Task: estimate the DFT-HSE06 result for $\mathrm{V_{Ag}}^{0}$ in ZrNi$_4$Ag [F$\bar{4}$3m, no. 216] (24 atoms per supercell, pure elements as reference) (remark: doubtful: it includes the strain energy of another functional's geometry).
Answer: formation energy 1.79 eV

Task: estimate the DFT-PBEsol result for the (010) surface of Ag$_2$SnTe$_3$ [Fdd2, no. 43] (film thickness 13.5 Å).
Answer: electron affinity (EA) 4.64 eV

Task: estimate the DFT-PBEsol result for $\mathrm{V_{Mo}}^{0}$ (site 1 of 2) in ordered W$_{0.5}$Mo$_{2.5}$Al [P$\bar{4}$m2, no. 115] (32 atoms per supercell).
Answer: mean density of states in a window of roughly ±0.4 eV centred on E$_F$ 0.521 states/eV per atom

Q: What does DFT-PBEsol give for $\mathrm{S_{O}}$ in α-PbO$_2$ (1-in-16 replacement)?
A: The calculated HOMO-LUMO gap is 0.000 eV.

Task: estimate the DFT-r2SCAN result for $\mathrm{C_{i}}^{0}$ in Zr$_4$NbCN$_4$ [Cm, no. 8] (30 atoms per supercell) (remark: doubtful: the cells may differ in a second way, such as a distortion that only some of them made, so their differences needn't come from the stated change).
Answer: mean density of states in a window of roughly ±0.4 eV centred on E$_F$ 0.288 states/eV per atom

Task: estimate the DFT-r2SCAN result for $\mathrm{V_{Ni}}^{0}$ in Ba$_2$NiO$_4$ [I4/mmm, no. 139] (35 atoms per supercell).
Answer: mean density of states in a window of roughly ±0.4 eV centred on E$_F$ 0.682 states/eV per atom, spin polarization near the Fermi level -37.06 %, total magnetization of the cell 3.987 μB and maximum local spin moment 0.766 μB

Q: What does TM give for the (100) surface of Rb$_2$TlBr$_3$ [Immm, no. 71] (film thickness 9.5 Å)?
A: The VBM depth below vacuum is 5.16 eV.

Q: What does PBEsol+DMFT give for Fe4Co8Si3Ge [Pm-3m]?
A: The calculated VBM–CBM gap is 0.00 eV.

Task: estimate the DFT-r2SCAN result for La$_2$Zn$_2$In [P4/mbm, no. 127].
Answer: a-axis length 7.300 Å, c 4.801 Å, density 6.793 g/cm3, mean distance to the closest neighbouring atom 2.867 Å and minimum distance between any two atoms 2.549 Å

Task: estimate the DFT-r2SCAN result for $\mathrm{Cd_{Al}}$ (next to 8 Al and 4 Ti) in TiTaAl$_4$ [I$\bar{4}$m2, no. 119] (1-in-16 replacement).
Answer: a-axis length 3.968 Å, c 24.41 Å, average bond length at the dopant site (12 nearest neighbors) 2.844 Å and relative change in volume per atom 1.371 %

Q: What does PET-OMat-S (machine-learned potential) give for BaTlAs [P3m1, no. 156]?
A: The V/N is 35.0 Å³ per atom.

Q: What does DFT-r2SCAN give for the (010) surface of V$_3$S$_4$ [C2/m, no. 12] (film thickness 6.4 Å) (remark: not the ground state)?
A: The VBM depth below vacuum is 5.08 eV.

Task: estimate the PET-MAD-S 1.6 (machine-learned potential) result for $\mathrm{V_{Ti}}^{0}$ (site 1 of 2) in Ti$_4$C$_2$PSe [P$\bar{6}$m2, no. 187] (32 atoms per supercell, pure elements as reference).
Answer: formation energy 3.84 eV

Task: estimate the DFT-r2SCAN result for the (100) surface of BaMg2AgZn [I4mm] (6.8 Å film).
Answer: WF 3.08 eV

Q: What does DFT-PBEsol give for $\mathrm{Fe_{Co}}^{0}$ (site 1 of 2) in FeCo$_6$Ge [P$\bar{6}$m2, no. 187] (24 atoms per supercell)?
A: The mean density of states in a window of roughly ±0.4 eV centred on E$_F$ is 1.269 states/eV per atom, the spin polarization near the Fermi level is -32.76 %, the total magnetization of the cell is 31.21 μB and the maximum local spin moment is 2.409 μB.

Q: What does N12 give for $\mathrm{As_{O}}$ (site 7 of 7) in Zn$_3$Mo$_2$O$_9$ [P2$_1$/m, no. 11] (1-in-18 replacement)?
A: The total magnetization of the cell is 1 μB and the maximum local spin moment is 0.300 μB.

Q: What does SevenNet-0 (machine-learned potential) give for the (100) surface of Y$_2$Sb [I4/mmm, no. 139] (film thickness 6.6 Å)?
A: The surface energy per unit area is 0.62 J/m².

Task: estimate the DFT-PBEsol result for $\mathrm{Pt_{Co}}$ (site 3 of 6) in Co$_6$AgCu$_7$ [Amm2, no. 38] (x_Pt = 8.33%).
Answer: mean density of states in a window of roughly ±0.4 eV centred on E$_F$ 0.795 states/eV per atom, spin polarization near the Fermi level -54.77 %, total magnetization of the cell 17.36 μB and maximum local spin moment 1.639 μB

Q: What does MACE-MPA-0 (machine-learned potential) give for Sc5SiS4 [I4/m]?
A: The lowest optical phonon frequency at Γ (imaginary shown as negative) is 121.1 cm^-1.

Task: estimate the DFT-HSE06 result for Co$_3$NiSe$_7$S [Cm, no. 8].
Answer: mean density of states in a window of roughly ±0.4 eV centred on E$_F$ 0.322 states/eV per atom

Task: estimate the DFT-PBEsol result for Cd substituting for Mg in Ca2MgPt4Al3 [P-4m2] (1 in 4).
Answer: substitutional energy 0.69 eV

Task: estimate the DFT-r2SCAN result for a neutral Au-on-Al antisite (5-fold site) in La2Pd4AuAl3 [P-4m2] (40-atom cell).
Answer: mean radial displacement of the defect's first coordination shell (positive outward) 0.117 Å and maximum displacement of a host atom from its unrelaxed position 0.769 Å

Q: What does SevenNet-0 (machine-learned potential) give for the (11$\bar{2}$0) surface of Fe$_5$Ge [P$\bar{3}$m1, no. 164] (film thickness 6.0 Å)?
A: The surface energy per unit area is 1.69 J/m².

Q: What does vdW-DF3-opt1 give for the (001) surface of MnP-type RhSb (film thickness 12.6 Å) (remark: doubtful: it includes the strain energy of another functional's geometry)?
A: The surface energy per unit area is 1.20 J/m².